Simulation summary

ZnB6N6 (Pmm2), (010) facet by r²SCAN -> work function 3.8 eV
CaY3MgInSe8 (Pmc21), (102) facet by r2SCAN+rVV10 -> surface energy 0.7 J/m²
Mg3V2O8 (magnesium orthovanadate) (P4332), (110) facet by r²SCAN -> surface energy 1.2 J/m²
ZrTaC2 (I41/amd) by r²SCAN -> elongation of the equilibrium shape 1.04, flatness of the equilibrium shape 1, mean surface energy of the equilibrium shape 1.62 J/m², formation energy of a 5 nm particle -0.686 eV per atom, sphericity of the equilibrium shape 0.81
PdSbS (Pca21), (010) facet by r2SCAN+rVV10 -> surface energy 0.5 J/m²
Ti4CuC3 (P63/mmc), (0001) surface by r²SCAN -> surface energy 1.6 J/m²
KNiV3O9 (P-6c2) by PBEsol -> density 3.06 g/cm³
Nb2Se (P4/nmm) by vdW-DF-cx -> energy of formation -0.5 eV per atom
NaLiO (Pnma) by r²SCAN -> volume 10 Å³ per atom
Sc3As2Te (I4/mmm), (001) facet by r²SCAN -> surface energy 0.5 J/m²
Cs2HfO3 (Cmce) by r²SCAN -> volume 25 Å³ per atom
SrIn2S4 (strontium thioindate) (Fddd) by r²SCAN -> bulk modulus 38 GPa
Lu21In6HfN28 (R-3) by r²SCAN -> computed band gap 0.0 eV
MnVO4 (I41md) by r2SCAN+U -> shear modulus 127 GPa, Young's modulus 324 GPa
Ni7V16O48 (P-1) by r2SCAN+U (remark: the magnetic order is undecided) -> net moment 0.2 μB per atom
Ho2MgGeO6 (P21/c) by HSE06 -> energy of formation -3.0 eV per atom
PdTaO4 (Cmmm) by r²SCAN -> shear modulus 76 GPa, Young's modulus 201 GPa
ScFeSi (Pnma), no spin by r²SCAN -> volume 14 Å³ per atom
AcZrO2N (Pnma) by DD-RSH-CAM with spin-orbit coupling -> computed excess of the least direct gap over the band gap by DD-RSH-CAM 0.00 eV
ReI3 (trirhenium nonaiodide) (C2/m) by r2SCAN+rVV10 -> shear modulus 6 GPa, Young's modulus 15 GPa
Pt6Si (P4/mmm), (001) facet by r2SCAN+rVV10 -> surface energy 2.2 J/m²
ordered In0.25Al0.75Sb (Pmc21) by r²SCAN -> shear modulus 29 GPa, Young's modulus 74 GPa
ZnIn2SiP4 (Pc), (010) facet by r2SCAN+rVV10 -> surface energy 0.8 J/m²
UPt5 (F-43m) by r²SCAN -> density 19.38 g/cm³, energy above competing phases -10 meV/atom, cohesive energy 6.27 eV/atom, states at Fermi level 0.46 per eV per atom